When Ag2Pt4Se5S [Cm] is calculated with evGW0@r2SCAN (remark: doubtful: the gap is so narrow that the bands may be crossed or inverted), the calculated energy band gap is 0.09 eV. When PdSr2Ba2 [P4/mmm] is calculated with GGA-PBEsol, the DOS within ~0.4 eV of E_F is 0.828 states/eV per atom. When the (010) surface of Ta5Mo [Cmmm] (6.9 Å film) is calculated with LDA, the calculated energy band gap is 0.00 eV. We ran DD-RSH-CAM on Nb substituting for Ba (site 1 of 3) in Ba5Ta4O15 [P-3m1] (1 in 5) (remark: doubtful) and found that its calculated widest DOS gap near the Fermi level E_F is 2.506 eV. As measured, Ba5Ta4O15 (P-3m1) has a band gap of 4.06 eV (undoped). We ran r²SCAN on Mn substituting for Mo in Ti2Mo2Rh [I4/mmm] (1 in 10) and found that its DOS within ~0.4 eV of E_F is 0.545 states/eV per atom. When Hg2CdS2Se [Cmc21] is calculated with HSE, the calculated smallest direct gap is 0.797 eV. When ZnSnS2 [Cm] is calculated with HSE06+D3, the calculated smallest direct gap is 2.667 eV. When the (100) surface of Ga2NiRuCa [I-4m2] (8.3 Å thick film) is calculated with r²SCAN, the work function is 3.96 eV. We ran HSE on a Ni_Co center in Al11Co [P-3m1] (1 of 4 replaced) (remark: doubtful) and found that its net spin magnetic moment per cell is 2.259 μ_B and its largest atomic spin magnetic moment is 1.166 μ_B. We ran WC on Li9Sb2As [Immm] (remark: doubtful: it includes the strain energy of another functional's geometry) and found that its mixing energy relative to Li3Sb and Li3As in the Fm-3m structure is 7.534 meV per atom. When GaZn2Sc3 [P-3m1] is calculated with OFR2, the DOS within ~0.4 eV of E_F is 0.674 states/eV per atom. We ran r2SCAN+rVV10 on ScTeSe [Cmcm] and found that its average volume per atom is 26.6 Å3/atom. We ran r²SCAN on the (10-10) surface of InAu [P63/mmc] (3.7 Å thick film) (remark: doubtful) and found that its DOS within ~0.2 eV of E_F is 0.449 states/eV per atom. We ran r²SCAN on the (010) surface of AgSrBa2 [Pnma] (11.1 Å thick film) and found that its work function is 2.33 eV. We ran r²SCAN on the (100) surface of WPt4Cu3 [I4/mmm] (9.7 Å film) and found that its E_surf is 2.26 J/m2. When Cu3Sr2S3O2 [Imm2] is calculated with r²SCAN (remark: doubtful: the cell and its end members may not have kept one structure), the mixing energy relative to Sr2Cu3O5 and Sr2Cu3S5 in the Immm structure is 129.8 meV per atom. We ran BEEF-vdW on the (001) surface of Ru6ZrSc5 [Immm] (20.2 Å thick film) and found that its DOS within ~0.2 eV of E_F is 0.751 states/eV per atom. When a (100) thin film of CoIr4Ru4 (thickness t ≈ 8 Å (ordered-cell indices), Pt substitution at the outermost Ir sites) is calculated with HSE, the DOS within ~0.2 eV of E_F is 0.598 states/eV per atom, the spin polarisation near the Fermi level is -1.69 % and the largest atomic spin magnetic moment is 2.363 μ_B. When a P_Se center (site 2 of 2) in Ti3S4Se2 [P3m1] (1 of 8 replaced) is calculated with rVV10, the substitution energy E_sub is 1.51 eV. When ordered Mg0.5Hg0.5Se [Pmn21] is calculated with mBEEF, the average volume per atom is 27.8 Å3/atom. We ran SOGGA on a (11-20) thin film of VCrRbCl6 (approximately 9 Å thick, with I on the outermost Cl sites) and found that its calculated energy band gap is 0.00 eV. When Zn substituting for Co in RhCo8S8 [I4/mmm] (1 in 16) is calculated with optB88-vdW (remark: doubtful: it includes the strain energy of another functional's geometry), the substitution energy E_sub is 1.07 eV. We ran r²SCAN on In2CuAuTe4 [I-42m] and found that its cell parameter a is 6.390 Å and its c-axis length is 12.48 Å. When the (010) surface of HgAg2GeS3Te [Cm] (4.0 Å thick film) is calculated with r²SCAN, the ionisation energy is 5.87 eV. When the (001) surface of Cs2ZrCl4Br2 [C2/m] (12.2 Å film) is calculated with r2SCAN+SOC (remark: doubtful: it includes the strain energy of another functional's geometry), the E_surf is 0.05 J/m2. We ran PBEsol+D3 on Zn substituting for In in InBr [Cmcm] (1 in 12) (remark: doubtful) and found that its net spin magnetic moment per cell is 0.315 μ_B and its largest atomic spin magnetic moment is 0.080 μ_B. We ran MACE-MPA-0 (machine-learned potential) on a neutral V_Ti center in AlTiLaGe2 [I-4m2] (supercell size: 25 atoms, reference: pure elements) and found that its E_form is 1.39 eV. We ran r²SCAN on the (100) surface of CuRuCaSi2 [I-4m2] (8.0 Å thick film) and found that its DOS within ~0.2 eV of E_F is 0.558 states/eV per atom. We ran r²SCAN on a Si_B center in LaBS3 [C2/m] (1 of 8 replaced) and found that its substitution energy E_sub is 0.88 eV. When a neutral V_Na center (site 1 of 2) in Na2K3RbAs2 [P3m1] (supercell size: 32 atoms, reference: pure elements) is calculated with LDA (remark: doubtful: it includes the strain energy of another functional's geometry), the E_form is 1.35 eV. When the (010) surface of Al3In2PAs4 [Cm] (6.1 Å thick film) is calculated with MACE-MPA-0 (machine-learned potential), the E_surf is 0.58 J/m2. When an In_Zn center in ZnK2Ge2O6 [C2221] (1 of 4 replaced) is calculated with r²SCAN, the cell parameter a is 6.447 Å, the b-axis length is 9.893 Å, the c-axis length is 10.91 Å, the average distance from the impurity site to the 4 nearest atoms is 2.117 Å and the relative change in volume per atom is 2.788 %.